Relaxed structures from a DFT study of As on Si's site at the Si core of the basal 90° Shockley partial in SiC (P63mc)

They can include metastable forms and reference structures, such as a clean host or a free molecule. Learned potentials proposed many of the starting structures, and made any amorphous part.

The defect in the dipole's cell (AsC448Si447, charge +2, net moment 1 μB), relaxed in r2SCAN:
896
Lattice="19.5304 -20.1947 -1.4829 17.7455 20.1947 1.5496 0 0 12.3107" pbc="T T T"
C 7.01 -2.978 -0.084
Si 5.332 -2.253 -0.103
C 19.1 -17.97 -0.032
Si 20.903 -17.345 -0.034
C 20.982 -15.451 -0.01
C 15.689 -15.423 -0.012
Si 17.467 -14.798 -0.007
Si 22.777 -14.828 -0.004
C 17.499 -12.907 0.014
C 22.814 -12.922 0.022
Si 15.739 -12.271 0.016
Si 21.042 -12.287 0.021
Si 26.389 -12.319 0.045
C 10.429 -10.412 0.025
C 15.736 -10.395 0.034
C 21.052 -10.391 0.04
Si 13.964 -9.774 0.034
Si 19.273 -9.76 0.041
Si 24.619 -9.753 0.048
C 8.648 -7.949 0.006
Si 10.42 -7.352 0.038
C 31.812 -5.319 0.027
Si 6.934 -4.85 -0.033
Si 28.178 -4.592 0.037
C 33.731 -2.812 -0.006
C 28.169 -2.597 0.005
Si 31.969 -2.158 -0.019
C 26.399 -10.398 0.051
C 13.941 -7.898 0.052
C 19.25 -7.863 0.06
C 24.615 -7.832 0.063
C 29.973 -7.828 0.051
Si 15.696 -7.256 0.061
Si 21.021 -7.233 0.065
Si 26.398 -7.187 0.064
C 10.412 -5.505 0.062
C 15.645 -5.374 0.085
C 20.969 -5.339 0.085
C 26.383 -5.258 0.077
Si 12.138 -4.816 0.085
Si 17.392 -4.727 0.089
Si 22.735 -4.699 0.091
C 12.084 -2.932 0.132
C 17.28 -2.834 0.113
C 22.622 -2.801 0.119
Si 15.481 -2.218 0.123
Si 20.789 -2.189 0.115
Si 26.218 -2.093 0.122
C 20.578 -0.304 0.133
Si 18.767 0.324 0.126
Si 10.32 -2.406 0.157
C 15.258 -0.333 0.151
Si 13.428 0.279 0.197
Si 24.02 0.369 0.184
C 25.827 -0.226 0.277
C 9.897 -0.573 0.452
C 8.309 -0.558 1.101
C 4.435 -2.875 1.448
Si 7.889 -2.39 1.442
C 2.928 -0.318 1.413
C 29.658 -0.213 1.363
Si 4.759 0.293 1.365
Si 31.442 0.395 1.437
C 4.937 2.183 1.43
Si 6.779 2.767 1.438
Si 18.249 -17.33 1.51
C 23.656 -15.472 1.531
C 18.327 -15.441 1.529
Si 14.837 -14.77 1.53
Si 20.112 -14.811 1.533
Si 7.766 -7.346 1.538
C 7.779 -5.493 1.521
C 30.997 -2.765 1.534
Si 2.712 -2.213 1.451
Si 34.667 -2.189 1.528
Si 29.21 -2.088 1.515
C 34.865 -0.291 1.497
Si 36.682 0.334 1.505
C 31.589 2.277 1.505
Si 33.371 2.889 1.516
Si 28.158 3.047 1.544
C 6.82 4.675 1.494
C 28.18 4.879 1.544
Si 29.953 5.463 1.543
Si 10.43 10.432 1.543
C 15.799 12.31 1.53
C 21.099 12.284 1.534
Si 17.585 12.931 1.528
Si 22.871 12.89 1.535
Si 12.243 12.968 1.528
C 17.643 14.825 1.506
C 22.907 14.765 1.511
Si 14.101 15.48 1.504
Si 19.435 15.452 1.501
C 19.551 17.35 1.47
Si 17.81 17.995 1.472
C 14.856 -12.893 1.551
C 20.15 -12.913 1.555
C 25.488 -12.947 1.577
Si 13.094 -12.265 1.553
Si 18.385 -12.281 1.557
Si 23.713 -12.298 1.567
C 13.088 -10.403 1.569
C 18.388 -10.393 1.576
C 23.725 -10.391 1.583
Si 11.314 -9.801 1.567
Si 16.614 -9.762 1.577
Si 21.942 -9.757 1.583
Si 27.291 -9.754 1.593
C 11.302 -7.942 1.577
C 16.588 -7.874 1.597
C 21.928 -7.851 1.601
C 27.296 -7.822 1.6
Si 13.054 -7.294 1.593
Si 18.352 -7.242 1.602
Si 23.705 -7.216 1.605
Si 29.08 -7.182 1.589
C 13.019 -5.422 1.62
C 18.296 -5.354 1.624
C 23.665 -5.312 1.624
C 29.092 -5.239 1.576
Si 9.542 -4.915 1.602
Si 14.752 -4.75 1.629
Si 20.053 -4.716 1.629
Si 25.443 -4.657 1.627
Si 30.926 -4.672 1.564
C 10.511 2.085 1.648
C 15.94 2.202 1.649
C 21.25 2.229 1.642
C 26.432 2.393 1.63
Si 12.304 2.768 1.647
Si 17.699 2.838 1.638
Si 22.98 2.884 1.639
C 12.238 4.672 1.604
C 17.616 4.726 1.61
C 22.923 4.762 1.608
Si 8.627 5.285 1.561
Si 14.02 5.33 1.602
Si 19.377 5.367 1.605
Si 24.66 5.438 1.594
C 8.636 7.218 1.555
C 13.992 7.239 1.578
C 19.34 7.258 1.582
C 24.644 7.302 1.577
C 29.955 7.324 1.561
Si 12.204 7.861 1.569
Si 17.557 7.88 1.578
Si 22.867 7.899 1.578
Si 28.181 7.93 1.565
C 12.207 9.777 1.55
C 17.551 9.771 1.557
C 22.857 9.768 1.562
Si 15.776 10.406 1.551
Si 21.088 10.399 1.556
Si 26.397 10.386 1.566
C 9.557 -3.086 1.667
C 14.653 -2.858 1.66
C 19.937 -2.821 1.652
C 25.352 -2.749 1.66
Si 12.867 -2.259 1.681
Si 18.124 -2.202 1.653
Si 23.482 -2.166 1.663
C 17.924 -0.316 1.667
C 23.218 -0.283 1.712
Si 16.106 0.31 1.681
Si 21.409 0.34 1.676
C 12.579 -0.377 1.763
Si 26.609 0.55 1.846
Si 10.705 0.186 1.892
Si 7.492 0.207 2.748
Si 28.813 0.56 2.817
C 5.618 -0.36 2.876
C 19.1 -17.97 3.045
Si 20.903 -17.345 3.044
Si 6.934 -4.85 3.045
C 7.01 -2.978 2.994
Si 5.332 -2.253 2.974
C 32.212 -0.266 3.001
Si 2.073 0.321 2.96
Si 34.036 0.353 3.036
C 7.685 2.105 2.968
C 2.239 2.213 2.983
C 29.008 2.395 3.046
Si 4.057 2.826 2.977
Si 30.772 2.953 3.047
Si 5.931 5.33 3.034
C 14.974 14.841 3.046
C 20.288 14.808 3.045
Si 22.07 15.423 3.041
Si 16.779 15.464 3.041
C 16.89 17.364 3.016
C 20.982 -15.451 3.068
C 15.686 -15.423 3.066
Si 17.466 -14.798 3.071
Si 22.777 -14.828 3.074
C 17.498 -12.907 3.092
C 22.814 -12.922 3.1
Si 15.738 -12.272 3.093
Si 21.042 -12.287 3.098
Si 26.389 -12.319 3.123
C 10.429 -10.412 3.102
C 15.736 -10.395 3.112
C 21.052 -10.391 3.117
C 26.399 -10.399 3.129
Si 13.964 -9.774 3.112
Si 19.273 -9.76 3.119
Si 24.619 -9.753 3.126
C 8.648 -7.95 3.083
C 13.941 -7.898 3.13
C 19.25 -7.863 3.138
C 24.615 -7.833 3.141
C 29.973 -7.828 3.128
Si 10.42 -7.352 3.116
Si 15.696 -7.256 3.138
Si 21.022 -7.233 3.143
Si 26.397 -7.189 3.142
C 10.412 -5.506 3.14
C 31.811 -5.318 3.107
Si 28.176 -4.597 3.114
C 33.729 -2.811 3.074
C 28.165 -2.613 3.081
Si 31.964 -2.161 3.062
C 34.201 2.24 3.055
Si 9.545 2.691 3.139
C 9.528 4.625 3.118
C 14.937 4.71 3.148
C 20.277 4.738 3.149
C 25.548 4.833 3.135
C 30.811 4.818 3.075
Si 11.32 5.294 3.133
Si 16.708 5.354 3.144
Si 22.027 5.387 3.143
Si 27.3 5.478 3.096
C 11.311 7.219 3.11
C 16.672 7.252 3.12
C 21.997 7.269 3.121
C 27.296 7.33 3.103
Si 9.531 7.861 3.094
Si 14.884 7.871 3.114
Si 20.218 7.886 3.118
Si 25.519 7.92 3.113
C 9.537 9.786 3.082
C 14.882 9.772 3.093
C 20.208 9.768 3.098
C 25.511 9.775 3.106
Si 13.105 10.413 3.087
Si 18.437 10.404 3.092
Si 23.736 10.39 3.098
C 13.126 12.328 3.07
C 18.457 12.3 3.07
C 23.739 12.261 3.079
Si 14.921 12.941 3.066
Si 20.234 12.919 3.068
C 15.645 -5.374 3.163
C 20.969 -5.339 3.163
C 26.382 -5.261 3.155
Si 12.138 -4.816 3.162
Si 17.391 -4.727 3.167
Si 22.736 -4.699 3.17
C 12.084 -2.932 3.21
C 17.279 -2.835 3.191
C 22.625 -2.8 3.199
Si 10.32 -2.406 3.234
Si 15.48 -2.218 3.201
Si 20.791 -2.19 3.194
Si 26.227 -2.098 3.199
C 15.257 -0.333 3.229
C 20.583 -0.304 3.214
Si 18.768 0.324 3.205
C 13.247 2.171 3.199
C 18.608 2.215 3.181
C 23.869 2.262 3.184
Si 15.019 2.818 3.183
Si 20.354 2.854 3.177
Si 25.563 2.981 3.162
C 25.844 -0.226 3.346
Si 13.427 0.279 3.275
Si 24.03 0.377 3.255
C 9.897 -0.573 3.53
C 8.309 -0.558 4.179
C 29.534 -0.199 4.408
Si 4.759 0.293 4.443
C 4.435 -2.875 4.525
Si 7.889 -2.39 4.519
Si 2.712 -2.214 4.529
C 2.928 -0.318 4.49
Si 31.408 0.405 4.523
C 4.937 2.183 4.507
Si 6.779 2.767 4.516
C 19.551 17.35 4.547
Si 17.81 17.995 4.549
C 18.001 19.891 4.524
Si 18.248 -17.33 4.586
C 23.656 -15.472 4.609
C 18.327 -15.441 4.606
Si 14.837 -14.771 4.609
Si 20.112 -14.811 4.61
C 14.856 -12.893 4.629
C 20.15 -12.913 4.633
Si 13.093 -12.265 4.63
Si 18.385 -12.281 4.634
Si 23.713 -12.298 4.645
C 13.088 -10.403 4.646
Si 11.314 -9.8 4.644
Si 7.766 -7.347 4.616
C 7.779 -5.493 4.599
Si 30.922 -4.669 4.642
C 30.987 -2.755 4.611
Si 34.669 -2.188 4.606
Si 29.191 -2.084 4.59
C 34.873 -0.292 4.573
Si 36.685 0.334 4.581
C 31.577 2.28 4.584
Si 33.366 2.889 4.594
Si 28.171 3.028 4.604
C 6.82 4.675 4.571
C 28.179 4.866 4.623
Si 8.627 5.285 4.638
Si 29.95 5.459 4.619
C 8.636 7.218 4.632
C 29.954 7.321 4.638
Si 12.204 7.861 4.647
Si 28.181 7.93 4.642
C 12.207 9.777 4.628
C 17.551 9.771 4.634
C 22.857 9.767 4.64
Si 10.43 10.431 4.621
Si 15.776 10.406 4.628
Si 21.088 10.399 4.633
Si 26.397 10.385 4.644
C 15.799 12.31 4.608
C 21.099 12.284 4.611
Si 17.585 12.931 4.605
Si 22.871 12.89 4.613
Si 12.242 12.968 4.607
C 17.643 14.825 4.584
C 22.908 14.765 4.589
Si 14.1 15.481 4.582
Si 19.435 15.452 4.578
C 25.488 -12.947 4.654
C 18.388 -10.393 4.653
C 23.725 -10.391 4.661
Si 16.614 -9.762 4.654
Si 21.942 -9.757 4.66
Si 27.291 -9.755 4.671
C 11.302 -7.942 4.655
C 16.588 -7.874 4.674
C 21.928 -7.851 4.678
C 27.295 -7.823 4.677
Si 13.054 -7.294 4.671
Si 18.352 -7.243 4.68
Si 23.706 -7.216 4.683
Si 29.08 -7.184 4.666
C 13.019 -5.422 4.697
C 18.296 -5.355 4.702
C 23.667 -5.312 4.702
C 29.091 -5.243 4.654
Si 9.542 -4.915 4.68
Si 14.752 -4.75 4.706
Si 20.052 -4.716 4.707
Si 25.445 -4.657 4.705
C 9.557 -3.086 4.744
C 14.652 -2.859 4.738
C 19.936 -2.821 4.73
C 25.36 -2.747 4.74
Si 18.124 -2.202 4.731
Si 23.489 -2.166 4.741
C 17.924 -0.316 4.745
C 10.511 2.085 4.726
C 15.94 2.202 4.727
C 21.254 2.23 4.72
C 26.438 2.385 4.707
Si 12.304 2.769 4.724
Si 17.7 2.838 4.716
Si 22.983 2.885 4.717
C 12.238 4.672 4.681
C 17.616 4.726 4.687
C 22.924 4.762 4.686
Si 14.02 5.33 4.68
Si 19.377 5.367 4.683
Si 24.661 5.438 4.672
C 13.992 7.239 4.656
C 19.34 7.258 4.66
C 24.644 7.302 4.655
Si 17.558 7.88 4.655
Si 22.867 7.899 4.656
Si 12.867 -2.259 4.759
C 12.578 -0.377 4.841
C 23.238 -0.28 4.791
Si 16.105 0.31 4.759
Si 21.418 0.341 4.755
Si 26.554 0.558 4.888
Si 10.705 0.186 4.969
Si 7.492 0.207 5.825
C 5.618 -0.36 5.953
Si 2.073 0.321 6.038
Si 28.902 0.567 5.959
C 7.685 2.105 6.045
C 19.1 -17.97 6.122
Si 20.903 -17.345 6.121
C 20.982 -15.451 6.145
C 15.688 -15.423 6.144
Si 17.467 -14.798 6.148
Si 6.934 -4.85 6.123
C 7.01 -2.978 6.071
C 33.729 -2.811 6.15
Si 5.332 -2.253 6.052
Si 31.965 -2.158 6.136
C 32.22 -0.263 6.064
Si 34.038 0.352 6.104
C 2.239 2.213 6.06
C 34.201 2.24 6.13
C 28.999 2.393 6.134
Si 4.057 2.826 6.054
Si 30.776 2.955 6.134
Si 5.931 5.33 6.112
C 13.126 12.327 6.147
C 18.457 12.3 6.148
Si 14.921 12.941 6.143
Si 20.234 12.919 6.146
C 14.974 14.841 6.124
C 20.288 14.808 6.122
Si 22.07 15.423 6.119
Si 16.779 15.464 6.119
C 16.891 17.363 6.093
Si 22.777 -14.828 6.151
C 17.499 -12.907 6.169
C 22.814 -12.922 6.178
Si 15.738 -12.271 6.171
Si 21.043 -12.287 6.176
Si 26.389 -12.319 6.201
C 10.429 -10.412 6.18
C 15.736 -10.395 6.189
C 21.052 -10.391 6.195
C 26.399 -10.399 6.206
Si 13.964 -9.774 6.189
Si 19.273 -9.76 6.196
Si 24.619 -9.753 6.204
C 8.648 -7.949 6.161
C 13.941 -7.898 6.207
C 19.251 -7.863 6.215
C 24.615 -7.833 6.218
C 29.973 -7.829 6.206
Si 10.42 -7.352 6.193
Si 15.696 -7.256 6.216
Si 21.022 -7.233 6.22
Si 26.398 -7.189 6.22
C 10.412 -5.506 6.217
C 15.645 -5.374 6.24
C 20.969 -5.339 6.241
C 26.384 -5.262 6.233
C 31.811 -5.317 6.182
Si 12.138 -4.816 6.24
Si 17.391 -4.727 6.245
Si 22.736 -4.699 6.247
Si 28.18 -4.6 6.193
C 28.173 -2.62 6.163
Si 9.545 2.691 6.217
C 9.528 4.625 6.196
C 14.937 4.71 6.225
C 20.278 4.738 6.226
C 25.551 4.832 6.21
C 30.808 4.818 6.155
Si 11.32 5.294 6.21
Si 16.708 5.354 6.221
Si 22.028 5.387 6.221
Si 27.302 5.477 6.171
C 11.311 7.219 6.188
C 16.672 7.252 6.197
C 21.997 7.268 6.198
C 27.296 7.33 6.179
Si 9.531 7.861 6.172
Si 14.884 7.871 6.192
Si 20.218 7.886 6.195
Si 25.519 7.919 6.19
C 9.537 9.786 6.16
C 14.882 9.772 6.171
C 20.208 9.768 6.175
C 25.511 9.775 6.184
Si 13.105 10.413 6.164
Si 18.438 10.404 6.169
Si 23.737 10.39 6.176
C 23.739 12.26 6.157
C 12.084 -2.932 6.288
C 17.278 -2.835 6.268
C 22.625 -2.801 6.274
Si 10.32 -2.406 6.312
Si 15.48 -2.218 6.279
Si 20.792 -2.191 6.27
Si 26.25 -2.104 6.278
C 15.257 -0.333 6.306
C 20.585 -0.305 6.288
Si 18.769 0.324 6.281
Si 24.056 0.387 6.332
C 13.247 2.171 6.276
C 18.609 2.215 6.259
C 23.875 2.264 6.262
Si 15.019 2.818 6.26
Si 20.355 2.855 6.254
Si 25.57 2.981 6.255
C 25.93 -0.22 6.437
Si 13.427 0.279 6.353
C 9.897 -0.573 6.607
C 8.309 -0.558 7.256
C 29.627 -0.206 7.488
Si 4.759 0.293 7.52
C 4.435 -2.875 7.603
Si 7.889 -2.39 7.597
Si 2.712 -2.214 7.606
C 2.928 -0.318 7.568
C 34.869 -0.292 7.648
Si 31.431 0.393 7.6
C 4.937 2.183 7.585
Si 6.779 2.767 7.593
C 6.82 4.675 7.649
C 19.551 17.35 7.625
Si 17.81 17.995 7.626
C 18.002 19.891 7.601
Si 18.25 -17.33 7.664
C 23.656 -15.472 7.686
C 18.327 -15.441 7.684
Si 14.838 -14.769 7.686
Si 20.113 -14.811 7.688
C 14.857 -12.891 7.707
C 20.151 -12.913 7.71
C 25.488 -12.947 7.732
Si 13.094 -12.264 7.708
Si 18.385 -12.281 7.712
Si 23.713 -12.298 7.722
C 13.088 -10.403 7.724
C 18.388 -10.393 7.731
C 23.725 -10.391 7.738
Si 11.314 -9.8 7.722
Si 16.614 -9.762 7.732
Si 21.942 -9.757 7.738
Si 27.291 -9.755 7.749
C 11.302 -7.942 7.733
Si 7.766 -7.346 7.693
Si 13.054 -7.294 7.748
Si 29.08 -7.184 7.745
C 7.779 -5.493 7.676
C 29.094 -5.244 7.733
Si 30.926 -4.671 7.72
C 30.997 -2.763 7.689
Si 34.669 -2.188 7.682
Si 29.212 -2.078 7.663
Si 36.684 0.334 7.658
C 31.585 2.277 7.661
Si 33.368 2.888 7.672
Si 28.164 3.04 7.695
C 28.18 4.875 7.7
Si 8.627 5.285 7.716
Si 29.951 5.462 7.699
C 8.636 7.218 7.71
C 13.992 7.239 7.733
C 19.34 7.258 7.737
C 24.645 7.301 7.733
C 29.954 7.324 7.717
Si 12.204 7.861 7.725
Si 17.557 7.88 7.733
Si 22.868 7.899 7.734
Si 28.181 7.93 7.719
C 12.207 9.776 7.706
C 17.551 9.771 7.712
C 22.857 9.767 7.717
Si 10.43 10.431 7.698
Si 15.776 10.406 7.706
Si 21.088 10.399 7.711
Si 26.397 10.386 7.721
C 15.799 12.31 7.685
C 21.099 12.284 7.689
Si 17.585 12.931 7.683
Si 22.871 12.89 7.69
Si 12.242 12.968 7.683
C 17.643 14.825 7.661
C 22.908 14.765 7.666
Si 14.1 15.481 7.659
Si 19.435 15.452 7.656
C 16.588 -7.874 7.752
C 21.928 -7.851 7.756
C 27.296 -7.823 7.755
Si 18.352 -7.243 7.757
Si 23.706 -7.216 7.76
C 13.019 -5.422 7.775
C 18.296 -5.355 7.779
C 23.667 -5.311 7.779
Si 9.542 -4.915 7.758
Si 14.752 -4.75 7.784
Si 20.052 -4.716 7.784
Si 25.445 -4.657 7.781
C 9.557 -3.086 7.822
C 14.652 -2.859 7.816
C 19.936 -2.822 7.806
C 25.36 -2.747 7.812
Si 12.867 -2.259 7.836
Si 18.124 -2.202 7.808
Si 23.491 -2.168 7.814
C 17.924 -0.317 7.821
Si 16.105 0.309 7.835
Si 21.421 0.342 7.825
C 10.511 2.085 7.804
C 15.94 2.202 7.804
C 21.255 2.229 7.797
C 26.434 2.395 7.794
Si 12.304 2.768 7.802
Si 17.7 2.838 7.793
Si 22.984 2.884 7.797
C 12.238 4.672 7.759
C 17.616 4.726 7.765
C 22.924 4.762 7.763
Si 14.02 5.33 7.758
Si 19.377 5.367 7.76
Si 24.662 5.437 7.75
C 12.578 -0.377 7.918
C 23.25 -0.282 7.857
Si 10.705 0.186 8.047
Si 26.637 0.56 8.039
Si 7.492 0.207 8.903
C 5.618 -0.359 9.031
Si 28.83 0.567 8.963
C 7.01 -2.978 9.149
Si 5.332 -2.253 9.13
C 32.228 -0.266 9.148
Si 2.073 0.321 9.115
C 7.685 2.105 9.123
C 2.239 2.213 9.138
Si 4.057 2.826 9.132
C 19.101 -17.97 9.2
Si 20.904 -17.345 9.199
C 20.983 -15.451 9.223
C 15.689 -15.423 9.221
Si 17.467 -14.798 9.226
Si 22.778 -14.828 9.229
C 17.499 -12.907 9.247
Si 15.739 -12.271 9.248
C 8.648 -7.949 9.238
Si 6.934 -4.85 9.2
C 33.733 -2.812 9.228
C 28.169 -2.609 9.234
Si 31.97 -2.16 9.214
Si 34.04 0.35 9.186
C 34.203 2.239 9.207
C 29.015 2.402 9.205
Si 30.777 2.956 9.206
C 30.813 4.821 9.231
Si 5.931 5.33 9.189
Si 27.299 5.48 9.248
Si 9.531 7.861 9.25
C 9.537 9.786 9.238
C 14.882 9.772 9.248
Si 13.105 10.413 9.242
Si 18.437 10.404 9.247
C 13.126 12.328 9.225
C 18.457 12.3 9.225
C 23.739 12.261 9.234
Si 14.921 12.941 9.221
Si 20.234 12.919 9.223
C 14.974 14.841 9.201
C 20.288 14.808 9.2
Si 22.07 15.423 9.196
Si 16.779 15.464 9.196
C 16.891 17.364 9.171
C 22.814 -12.922 9.255
Si 21.043 -12.287 9.254
Si 26.389 -12.319 9.278
C 10.429 -10.412 9.258
C 15.736 -10.394 9.267
C 21.052 -10.391 9.273
C 26.399 -10.399 9.284
Si 13.964 -9.774 9.267
Si 19.273 -9.76 9.274
Si 24.619 -9.753 9.281
C 13.941 -7.898 9.285
C 19.25 -7.863 9.293
C 24.615 -7.833 9.296
C 29.973 -7.828 9.285
Si 10.42 -7.352 9.271
Si 15.696 -7.256 9.294
Si 21.022 -7.233 9.298
Si 26.398 -7.188 9.297
C 10.412 -5.506 9.295
C 15.645 -5.374 9.318
C 20.969 -5.339 9.318
C 26.383 -5.26 9.31
C 31.812 -5.319 9.261
Si 12.138 -4.816 9.318
Si 17.391 -4.727 9.322
Si 22.736 -4.699 9.324
Si 28.178 -4.595 9.268
C 17.279 -2.835 9.345
C 22.625 -2.8 9.349
Si 20.792 -2.19 9.346
C 18.608 2.215 9.335
C 23.871 2.261 9.344
Si 9.545 2.691 9.294
Si 15.019 2.818 9.338
Si 20.354 2.854 9.331
Si 25.565 2.981 9.323
C 9.528 4.625 9.274
C 14.937 4.71 9.303
C 20.277 4.738 9.303
C 25.548 4.832 9.293
Si 11.32 5.294 9.288
Si 16.708 5.354 9.299
Si 22.027 5.387 9.298
C 11.311 7.219 9.265
C 16.672 7.252 9.275
C 21.997 7.268 9.276
C 27.295 7.332 9.257
Si 14.884 7.871 9.269
Si 20.218 7.886 9.273
Si 25.518 7.92 9.268
C 20.208 9.768 9.253
C 25.511 9.776 9.261
Si 23.736 10.39 9.254
C 12.084 -2.932 9.365
Si 10.32 -2.406 9.39
Si 15.48 -2.218 9.356
Si 26.228 -2.099 9.357
C 15.258 -0.333 9.383
C 20.586 -0.304 9.36
Si 13.427 0.279 9.43
Si 18.769 0.324 9.356
Si 24.032 0.375 9.419
C 13.247 2.171 9.354
C 25.847 -0.229 9.516
C 9.897 -0.573 9.685
C 8.309 -0.558 10.334
C 29.603 -0.198 10.543
C 2.927 -0.318 10.646
Si 4.759 0.293 10.598
Si 18.25 -17.33 10.741
C 4.435 -2.875 10.681
Si 7.89 -2.39 10.675
Si 2.712 -2.213 10.684
Si 29.206 -2.086 10.736
C 34.876 -0.292 10.727
Si 36.686 0.334 10.736
Si 31.421 0.396 10.67
C 4.937 2.183 10.663
C 31.586 2.277 10.737
Si 6.778 2.767 10.671
Si 33.37 2.887 10.748
Si 28.171 3.047 10.748
C 6.82 4.675 10.727
C 17.643 14.825 10.739
C 22.907 14.765 10.744
Si 14.101 15.48 10.737
Si 19.435 15.452 10.734
C 19.552 17.35 10.702
Si 17.81 17.995 10.704
C 18.002 19.891 10.678
C 23.656 -15.472 10.764
C 18.328 -15.441 10.761
Si 14.84 -14.768 10.763
Si 20.113 -14.811 10.765
C 14.857 -12.891 10.784
C 20.151 -12.913 10.788
C 25.488 -12.947 10.81
Si 13.094 -12.264 10.786
Si 18.385 -12.281 10.789
Si 23.713 -12.298 10.8
C 13.088 -10.402 10.802
C 18.388 -10.393 10.809
C 23.725 -10.391 10.816
Si 11.313 -9.8 10.8
Si 16.614 -9.762 10.81
Si 21.942 -9.757 10.816
Si 27.291 -9.754 10.826
C 11.302 -7.942 10.81
C 16.588 -7.874 10.83
C 21.928 -7.851 10.834
C 27.296 -7.821 10.833
Si 7.766 -7.346 10.771
Si 13.054 -7.294 10.826
Si 18.352 -7.242 10.835
Si 23.705 -7.216 10.838
Si 29.08 -7.182 10.822
C 7.779 -5.493 10.754
C 29.092 -5.238 10.81
Si 9.542 -4.915 10.835
Si 30.926 -4.67 10.797
C 30.995 -2.76 10.765
Si 34.671 -2.189 10.761
C 12.238 4.672 10.837
C 17.616 4.726 10.842
C 22.922 4.762 10.841
C 28.178 4.877 10.778
Si 8.627 5.285 10.794
Si 14.02 5.33 10.835
Si 19.377 5.367 10.838
Si 24.658 5.44 10.828
Si 29.953 5.462 10.774
C 8.636 7.218 10.788
C 13.993 7.239 10.811
C 19.34 7.258 10.815
C 24.644 7.303 10.81
C 29.954 7.324 10.794
Si 12.204 7.861 10.802
Si 17.558 7.88 10.811
Si 22.867 7.9 10.811
Si 28.181 7.931 10.797
C 12.207 9.777 10.783
C 17.551 9.771 10.79
C 22.856 9.768 10.795
Si 10.43 10.431 10.777
Si 15.776 10.406 10.784
Si 21.087 10.399 10.789
Si 26.396 10.386 10.799
C 15.799 12.31 10.763
C 21.099 12.284 10.767
Si 17.585 12.931 10.76
Si 22.871 12.89 10.768
Si 12.243 12.967 10.762
C 13.019 -5.422 10.853
C 18.296 -5.354 10.857
C 23.665 -5.312 10.857
Si 14.752 -4.75 10.862
Si 20.053 -4.715 10.862
Si 25.443 -4.657 10.859
C 9.557 -3.086 10.9
C 14.652 -2.858 10.893
C 19.937 -2.82 10.883
C 25.352 -2.751 10.892
Si 12.867 -2.259 10.914
Si 18.124 -2.202 10.885
Si 23.481 -2.165 10.894
C 17.926 -0.316 10.898
C 23.215 -0.281 10.94
Si 16.106 0.31 10.913
Si 21.41 0.339 10.907
C 10.511 2.085 10.881
C 15.94 2.202 10.881
C 21.25 2.229 10.875
C 26.444 2.378 10.871
Si 12.304 2.768 10.88
Si 17.7 2.838 10.871
Si 22.979 2.884 10.875
C 12.579 -0.377 10.996
Si 10.705 0.186 11.125
Si 26.504 0.554 11.086
Si 7.492 0.207 11.981
C 5.618 -0.36 12.109
As 28.767 0.545 12.099
C 32.23 -0.264 12.217
Si 2.072 0.321 12.194
C 7.685 2.105 12.201
C 2.239 2.213 12.216
Si 4.056 2.826 12.21
C 16.892 17.363 12.249
Si 34.041 0.351 12.258
C 34.204 2.24 12.285
C 29.017 2.438 12.282
Si 30.794 2.961 12.283
C 30.813 4.822 12.309
Si 5.931 5.33 12.267
Si 27.298 5.48 12.327
C 11.311 7.219 12.343
C 27.295 7.331 12.335
Si 9.531 7.861 12.327
Si 14.884 7.871 12.347
Si 25.518 7.921 12.345
C 9.537 9.786 12.316
C 14.883 9.772 12.326
C 20.207 9.768 12.331
C 25.511 9.776 12.339
Si 13.105 10.412 12.32
Si 18.437 10.404 12.325
Si 23.736 10.39 12.331
C 13.127 12.327 12.303
C 18.457 12.3 12.303
C 23.739 12.261 12.312
Si 14.921 12.941 12.299
Si 20.234 12.919 12.301
C 14.975 14.84 12.279
C 20.288 14.808 12.278
Si 22.07 15.424 12.274
Si 16.78 15.463 12.274
C 13.247 2.171 12.431
C 18.607 2.215 12.414
C 23.868 2.26 12.417
Si 9.545 2.691 12.372
Si 15.019 2.818 12.415
Si 20.352 2.854 12.409
Si 25.562 2.982 12.411
C 9.528 4.625 12.351
C 14.937 4.71 12.381
C 20.277 4.738 12.382
C 25.547 4.833 12.365
Si 11.32 5.294 12.366
Si 16.709 5.354 12.376
Si 22.026 5.387 12.376
C 16.672 7.252 12.353
C 21.997 7.269 12.354
Si 20.218 7.886 12.351
C 18 19.892 13.758
